DFT results

## Ni3Pt (Pm-3m), on the lattice of Ni3Fe
PBEsol results
remark: without LO-TO splitting
top optical phonon: 328 cm⁻¹

## YGaAl4N6 (Cm)
HSE06@PBE results
calculated smallest direct gap: 4.265 eV

## orthorhombic tridymite (silicon dioxide) (C2221), [100] axis strained by +2.4%, remaining dimensions unchanged
PBE results
lowest optical phonon at the zone centre (negative if imaginary): 27.85 cm⁻¹
mean electronic relative permittivity: 2.163
long-wavelength refractive index (mean over directions): 1.471
measured: unstrained SiO2 (amorphous): electronic permittivity 2.13; unstrained SiO2 (quartz, P3121): refractive index 1.553 (at 589.3 nm, 293 K)

## spinel mercury chromium sulfide
HSE06 results
largest spin moment on one atom: 3.136 μB
measured: ordered moment 2.71 μB (for Cr, 4.2 K)

## TaNb2Se6 (C2/m), +3% equibiaxial strain in (001), other strain components zero
PBEsol results
density of states within about 0.2 eV of the Fermi level: 0.515 states/eV per atom

## TiVS4 (P-3m1)
PBE+D3(BJ) results
volume: 16.9 Å³ per atom

## V3Fe3Sn2 (P-6m2), +4.5% strain applied along the [0001] axis
PBE results
net moment: 0.78 μB per atom

## GdLaBr6, ultrathin sheet
r2SCAN results
net moment: 0.88 μB per atom

## Mg2SSe (P4/mmm), -0.75% strain applied along the [110] axis
HSE06@PBE results
calculated band gap: 3.12 eV

## ScNbO4 (scandium niobate) (Cmmm)
PBE results
remark: without LO-TO splitting
top optical phonon: 773 cm⁻¹

## WHg3 (I4/mmm)
PBE results
density: 16.03 g/cm³
mean distance to the nearest neighbour: 2.929 Å
lattice constant a: 4.142 Å
lattice constant c: 9.484 Å
mean distance from the Hg site to its 12 nearest neighbours: 3.075 Å

## BiSbTe3 (Pmc21), biaxially strained by -0.8% in the (001) plane
HSE06@PBE results
calculated smallest direct gap: 0.723 eV

## Cu2CdGeTe4 (I-4), biaxially strained by -0.75% in the (110) plane
PBE results
lattice constant c: 12.31 Å
density: 5.809 g/cm³
mean distance to the nearest neighbour: 2.623 Å
shortest distance from Ge to its first shell of neighbours: 2.686 Å
longest distance from Ge to its first shell of neighbours: 2.695 Å
strain normal to the (110) plane: 0.647 %
measured: unstrained Cu2CdGeTe4 (tetragonal, I-42m): density 6.05 g/cm³

## Mo4N3 (I4/mmm)
PET-OMat-S (machine-learned potential) results
remark: without LO-TO splitting
top optical phonon: 575 cm⁻¹

## Er3Fe4Ge4 (Immm)
PBE results
lattice constant a: 4.129 Å
lattice constant b: 6.772 Å
lattice constant c: 13.36 Å

## GeSnSSe3, ultrathin sheet, with the lattice vectors of TiSnSSe3
r2SCAN results
remark: doubtful
ionization potential: 5.70 eV

## GeSi3O8 (Cmmm), biaxially strained by +1.6% in the (001) plane
PBEsol results
static permittivity: 12.9

## BaSrTi2O6 (BST50) (Amm2)
rev-vdW-DF2 results
remark: doubtful
hole mass (harmonic mean over directions): 1.139 m_e

## InWO3 (Pm-3m), R3c starting geometry
LAK results
remark: doubtful
density of states within about 0.4 eV of the Fermi level: 0.248 states/eV per atom

## TiAl3-type VPt3, -2% strain applied along the [110] axis
PBE results
density of states within about 0.2 eV of the Fermi level: 0.882 states/eV per atom
mean Fermi velocity: 3.317 10⁵ m/s
spin polarisation near the Fermi level: 27.47 %
largest spin moment on one atom: 0.591 μB
measured: unstrained VPt3 (phase not stated): ordered moment 1 μB (for V, 1.7 K, atomically ordered)

## AuIn (Cmmm), at p = 3 GPa
PW91 results
calculated band gap: 0.00 eV
measured: AuIn (phase not stated) at ambient pressure: band gap 0 eV (a metal, no gap)

## Rb3CrF6 (I4/mmm)
PBEsol results
density: 3.667 g/cm³
mean distance to the nearest neighbour: 2.145 Å
lattice constant a: 6.403 Å
lattice constant c: 9.331 Å
mean distance from the Cr site to its 4 nearest neighbours: 1.893 Å

## Al2PSb (R3m)
PBEsol results
calculated band gap: 0.40 eV

## HgPbSSe (Pmm2)
PBE results
remark: doubtful
hole mass (harmonic mean over directions): 0.919 m_e

## LiDySe2 (R-3m)
PBE results
net moment: 1.25 μB per atom

## rh-indium(III) oxide, biaxially strained by -0.8% in the (0001) plane
PBEsol results
mean electron mass: 0.15 electron masses
measured: unstrained In2O3 (Ia-3): electron mass 0.3 m_e (crystalline)

## Ag3Cu3Sn2 (Pm), -1% strain applied along the [001] axis
PBE results
remark: doubtful
energy relative to the unstrained cell: 0.529 meV/atom

## FeZn7Ge4O16 (P-1)
PBE+U results
net moment: 0.14 μB per atom

## HfTiV2Si4 (Pm)
LDA results
density of states within about 0.2 eV of the Fermi level: 0.647 states/eV per atom

## B3Ta3N8 (P-6)
PBEsol results
calculated band gap: 1.23 eV

## Ag3Zn3Sn2 (Pm), +1% biaxial strain in the (010) plane, other dimensions held
r2SCAN results
mean distance to the nearest neighbour: 2.751 Å

## Al4HfZrC5 (R3m), biaxially strained by -2.4% in the (0001) plane
PET-OMat-S (machine-learned potential) results
energy relative to the unstrained cell: 20.60 meV/atom
mean in-plane stress, positive in tension: -11.91 GPa